DFT results

α-quartz SiO$_{2}$ in P3$_{2}$21, #154, defect pair of a gallium-on-silicon substitution and a zirconium-on-silicon substitution (GaSi–ZrSi), net spin 2 μB at charge +1 and 1 μB at charge 0, in a metastable form at charge +1 by DFT-HSE06 (remark: the same atoms are lower as another defect; such values missed their lab check) → effective phonon energy ħΩ in charge state +1, along the +1/0 configuration coordinate 29 meV, E$_{rel}$ (q = 0, from the q = +1 geometry) 1.25 eV, HR factor, q = 0, starting at the q = +1 geometry 27, effective phonon energy ħΩ in charge state 0, along the +1/0 configuration coordinate 37 meV, emission linewidth at 0 K for electron capture by the +1 charge state 0.60 eV
monoclinic ZrO$_{2}$ in P2$_{1}$/c, #14, zinc-on-zirconium substitution (ZnZr), net spin 0 μB at charge 0 and 1 μB at charge -1 by DFT-HSE06 (remark: one charge is never the lowest (negative U); one vibration describes it poorly; such values missed their lab check) → effective phonon energy ħΩ in charge state 0, along the 0/-1 configuration coordinate 86 meV, effective phonon energy ħΩ in charge state -1, along the 0/-1 configuration coordinate 28 meV
beta-Ga$_{2}$O$_{3}$ in C2/m, #12, defect pair of a zirconium-on-gallium substitution and a gallium vacancy defect (ZrGa–VGa), on the Ga site with 4 O neighbours at a mean 1.84 Å and the Ga site with 4 O neighbours at a mean 1.84 Å, net spin 1 μB at charge +1 and 2 μB at charge 0, in a metastable form at charge +1 by DD-r²SCAN (remark: it has rearranged away from the named sites; one charge is never the lowest (negative U); may be a broken-symmetry spin state; its two charges lie on unlike sites; such values missed their lab check) → effective phonon energy ħΩ in charge state +1, along the +1/0 configuration coordinate 31 meV, E$_{rel}$ (q = 0, from the q = +1 geometry) 1.55 eV, HR factor, q = 0, starting at the q = +1 geometry 38, effective phonon energy ħΩ in charge state 0, along the +1/0 configuration coordinate 37 meV, emission linewidth at 0 K for electron capture by the +1 charge state 0.62 eV
monoclinic HfO$_{2}$, defect pair of an indium-on-hafnium substitution and hydrogen in an interstitial position ($\mathrm{In_{Hf}}$–$\mathrm{H_{i}}$), net spin 1 μB at charge +1 and 0 μB at charge 0 by DD-r²SCAN (remark: such values missed their lab check) → effective phonon energy ħΩ in charge state +1, along the +1/0 configuration coordinate 28 meV, E$_{rel}$ (q = 0, from the q = +1 geometry) 1.56 eV, HR factor, q = 0, starting at the q = +1 geometry 44, effective phonon energy ħΩ in charge state 0, along the +1/0 configuration coordinate 31 meV, emission linewidth at 0 K for electron capture by the +1 charge state 0.61 eV